Calculations on LiUCl6 [R-3] with r2SCAN+rVV10 yield an energy of formation of -2.0 eV/atom.